Within PBEsol, B diffusion along the Σ5 (001) twist grain boundary in bcc Mo (remark: the same calculation in r2SCAN missed its lab check) is found to have a segregation energy, E$_{seg}$, with respect to the most stable bulk site in Mo (negative for attraction) of -3.37 eV.